Simulation summary

- low-density a-InGaZnO4 (ρ = 4.75 g/cm³), Zn atom (bonded to 3 O; to 4 O without the defect; 2.26 Å from the defect) at an O vacancy (charge 0; the missing O was bonded to 1 In and 3 Zn; nearest metals Zn at 1.6 Å, In at 1.6 Å, Zn at 2.3 Å, Zn at 3.0 Å and Zn at 3.1 Å): r2SCAN meta-GGA (remark: such values missed their lab check; a learned potential made the glass; includes a lasting rearrangement of the glass; the sign means little, as η is near 1) quadrupole coupling C_Q of ⁶⁷Zn 41.0 MHz, field-gradient asymmetry η 0.90
- amorphous In-Ga-Zn oxide (In:Ga:Zn = 1:3:6), Zn atom (bonded to 4 O; 3.69 Å from the defect) at interstitial H (charge -1; as a hydroxyl; nearest metals Zn at 2.4 Å, Zn at 2.5 Å, Ga at 2.8 Å, Ga at 2.9 Å and Zn at 2.9 Å): r2SCAN meta-GGA (remark: such values missed their lab check; a learned potential made the glass; it may ionize in a larger cell; metals trap two of the electrons, and in HSE06 such forms are almost never as stable as charge +1; the sign means little, as η is near 1) quadrupole coupling C_Q of ⁶⁷Zn 17.2 MHz, field-gradient asymmetry η 0.96
- amorphous In-Zn oxide (In:Zn = 1:3), Zn atom (bonded to 4 O; 2.35 Å from the defect) at interstitial H (charge -1; as a hydroxyl; nearest metals Zn at 2.4 Å, In at 2.5 Å, Zn at 2.6 Å, In at 2.6 Å and Zn at 2.8 Å): LAK on r2SCAN geometries (remark: such values missed their lab check; a learned potential made the glass; metals trap two of the electrons, and in HSE06 such forms are almost never as stable as charge +1; includes a lasting rearrangement of the glass) quadrupole coupling C_Q of ⁶⁷Zn -17.5 MHz
- amorphous Ga-Zn oxide (Ga:Zn = 1:2), Zn atom (bonded to 4 O at 1.93 to 2.01 Å), defect-free, quenched sample 2: r2SCAN with semicore states (remark: such values missed their lab check; a learned potential made the glass) quadrupole coupling C_Q of ⁶⁷Zn 27.8 MHz